{"formula": "the gas-phase dissociation C2H3Cl⁻ (in loosely held pieces) → CH2CCl + H⁻", "case": "parent molecule: chloroethylene", "xc": "ωB97M-V//ωB97X-D3(BJ)", "remark": "not checked against measurements; the ion is at best metastable", "D(0 K) [eV]": 3.74}
{"formula": "wurtzite-structure AlN with 33.3% of its cation sites occupied by Ga", "case": "stress-free, one quasi-random Al32Ga16N48 cell, single domain", "xc": "HSE06", "remark": "the same calculation in r2SCAN+rVV10 missed its lab check", "d33 [pm/V]": 4.0, "d31 [pm/V]": -1.8, "d15 [pm/V]": -2.9, "effective piezoelectric coefficient d33,f of a clamped film along c [pm/V]": 3.05}
{"formula": "isolated neutral Ar–Ba atom pair", "case": "lowest electronic state found, spin-unrestricted", "xc": "scalar-relativistic r2SCAN", "number of unpaired electrons (n_α − n_β) at r = 0.25 Å": 2, "number of unpaired electrons (n_α − n_β) at r = 0.35 Å": 2, "number of unpaired electrons (n_α − n_β) at r = 0.45 Å": 0.00, "number of unpaired electrons (n_α − n_β) at r = 0.5 Å": 0.00, "number of unpaired electrons (n_α − n_β) at r = 0.6 Å": 0.00, "number of unpaired electrons (n_α − n_β) at r = 0.7 Å": 0.00}
{"formula": "hydrolytic cleavage of the Ge-Ge bond of Ge(GeH3)(OH)2-GeH3 in liquid water (cluster model for Ge)", "case": "3 further explicit waters, in pure water, associative path", "xc": "ωB97M-V/C-PCM//B3LYP-D4", "remark": "this method missed its lab check", "reactant-complex free energy at 25 °C, referenced to the free reactants [kJ/mol]": 6.4, "free-energy difference at 25 °C (first intermediate, an adduct, minus separated reactants) [kJ/mol]": 106.5, "Gibbs free energy ΔG at 25 °C of the second transition state, in which the Ge–Ge bond breaks, referenced to infinitely separated reactants [kJ/mol]": 136.3, "ΔG(IM2) relative to isolated reactants (bond cleaved, new group on central atom, T = 25 °C) [kJ/mol]": 140.0, "relative Gibbs energy of the post-reaction complex (25 °C, separated reactants as zero) [kJ/mol]": 11.1}
{"formula": "(-111) facet of monoclinic HfO2 hydroxylated to 2.3 terminal and 2.3 bridging OH sites per nm²", "case": "band of the bend of OH bonded to two Hf (the higher in wavenumber of 2 such; one mode per cell) at the reacting site before the step O-H* + SiMe3Cl → O-SiMe3* + HCl, 1.3 nm² cell", "xc": "PBEsol", "remark": "not checked against measurements", "out-of-plane IR intensity per cell [km/mol]": 0.0}
{"formula": "tetragonal tungsten silicide", "sg": "#139", "case": "W-site Li", "xc": "r2SCAN", "remark": "not checked against measurements; may not be converged with the cell's size", "Li impurity formation energy, referenced to bulk Li and bulk W [eV]": 2.34}
{"formula": "cyclo[CH2CHCHCHCHCH] adsorbed on Ru(0001) precovered with 9.8 O per nm²", "case": "1.02 nm² cell", "xc": "rev-vdW-DF2", "remark": "an adsorbed state may be short-lived", "nearest surface Ru distance from adsorbate C [Å]": 2.21, "longest C–C bond in the adsorbed species [Å]": 1.51}
{"formula": "wurtzite-structure AlN with 8.33% of its cation sites occupied by Y", "case": "(0001) film at +1% biaxial strain, one quasi-random Al44Y4N48 cell", "xc": "r2SCAN", "remark": "not checked against measurements", "longitudinal wave velocity along the c axis at constant electric displacement [km/s]": 9.96}
{"formula": "amorphous In-Ga-Zn oxide (In:Ga:Zn = 1:3:2)", "case": "O atom (neighbours Ga at 1.86 Å (which has 4 O), Zn at 2.09 Å (4 O), In at 2.13 Å (5 O), In at 2.39 Å (6 O)), defect-free, quenched sample 2", "xc": "HSE06 ΔSCF on r2SCAN geometries", "remark": "not checked against measurements; a learned potential made the glass", "ΔBE(O 1s) relative to the O mean in the defect-free film [eV]": -0.24}
{"formula": "gaseous Mo(MeCp)⁻", "case": "septet, anion of: (methylcyclopentadienyl)molybdenum", "xc": "ωB97M-V//ωB97X-D3(BJ)", "remark": "the singlet is spin-contaminated, so the true gap may differ much", "electronic energy of the singlet relative to the septet [eV]": 0.64}
{"formula": "aqueous speciation reaction [NbO(OH)3(H2O)2] + NH2OH = [NbO(NH2OH)(OH)3(H2O)] + H2O", "case": "ligand, in any protonation state: hydroxylamine", "xc": "PBE0-D3(BJ)/SMD//B3LYP-D4 with no outer waters", "remark": "not checked against measurements, and ωB97M-V/SMD's mean absolute error on binding constants is 8.1 log units", "decimal logarithm of the equilibrium constant K at 25 °C": 4.0}
{"formula": "amorphous SiO2 surface with an OH density of 4.1 nm⁻²", "case": "reaction O-H* + SiMe3(OEt) → O-SiMe3* + EtOH (first ligand exchange), 1.45 nm² cell", "xc": "HSE06-D3(BJ)//r2SCAN+rVV10", "remark": "not checked against measurements; one patch of a glass that a learned potential made", "pre-reaction adsorption energy, negative when bound [eV]": -1.09, "net reaction energy including product desorption, from separated reactants to separated products [eV]": -0.56, "reaction energy ΔE, separated reactants → adsorbed products (before desorption) [eV]": -1.24, "desorption energy E_des (gaseous product) [eV]": 0.68}
{"formula": "aqueous acid attack by H3O⁺ on cluster-modeled low-k organosilicate (Si(OH)F2-CH3) with hydrolytic Si-C bond rupture", "case": "3 further explicit waters, etchant at 1 mol/L, an alternative to the lowest path found, associative path", "xc": "PBE0-D3(BJ)/SMD//B3LYP-D4", "remark": "this method missed its lab check; probably too high, as the hydronium must stay beside the bond", "effective activation Gibbs energy at 25 °C (maximum rise above the lowest preceding minimum, reactants included) [kJ/mol]": 187.3}
{"formula": "amorphous InGaZnO4", "case": "O atom (bonded to 1 In, 1 Ga and 1 Zn; 3.92 Å from the defect) at an O vacancy holding two H (charge 0; as two H on metals; the missing O was bonded to 1 Ga and 2 Zn; nearest metals Zn at 1.5 Å, Zn at 2.7 Å, Zn at 2.8 Å, Zn at 3.5 Å and Ga at 3.5 Å)", "xc": "r2SCAN", "remark": "not checked against measurements; a learned potential made the glass; the structure isn't a minimum in HSE06; includes a lasting rearrangement of the glass; with the core hole its sign may differ", "initial-state contribution to the O 1s binding energy shift from the average over O atoms in the defect-free film [eV]": -0.43, "initial-state O 1s core-level binding energy shift relative to the same atom in the defect-free structure [eV]": 0.24}
{"formula": "gas-phase dissociative ionization e⁻ + SH(OiPr) → S(OiPr)⁺ + H + 2 e⁻", "xc": "r2SCAN-D4//ωB97X-D3(BJ)", "remark": "not checked against measurements", "thermochemical onset at 0 K [eV]": 11.35}
{"formula": "hexagonal molybdenum monophosphide", "sg": "#187", "case": "neutral P vacancy, removed P referred to the pure element", "xc": "PBEsol on rescaled r2SCAN geometries", "remark": "not checked against measurements", "defect formation enthalpy ΔH_f [eV]": 3.19}